Zr2PtNiSi2 (#160); DFT-PBEsol (remark: doubtful); mean electronic dielectric constant ε_∞: 18.49; orientationally averaged refractive index in the long-wavelength limit: 4.300
AgCdAlTe3 (Cm); PET-MAD-S 1.6 (machine-learned potential) (remark: without LO-TO splitting); highest phonon wavenumber at q = 0 (without LO–TO splitting): 323 1/cm
AlNbO4 (#63); hybrid DFT (HSE06); length of lattice vector a: 5.632 Å; b: 8.575 Å; lattice parameter c: 5.863 Å; volumetric mass density: 4.314 g/cm³; mean nearest-neighbour distance: 1.839 Å
TiSn3S7Se (#160), [0001] axis strained uniaxially by +1%; PET-MAD-S 1.6 (machine-learned potential); strain-induced change in total energy: 0.598 meV per atom; uniaxial stress σ (positive in tension): 0.843 GPa
BaLa2Ir (#166), ε_biax = +1% in the (0001) plane; LDA (VWN) (remark: doubtful); Fermi velocity averaged over the Fermi surface: 2.878 10⁵ m/s
LiZn2ScO4 (#121); OFR2; directional harmonic mean hole mass ⟨1/m_h*⟩⁻¹: 2.830 m₀
Ni3CdAl2 (#123); vdW-DF-C09; DOS within ~0.2 eV of E_F: 0.476 states/eV per atom
CrRuP (#62); DFT-PBEsol; volume: 12.7 Å³ per atom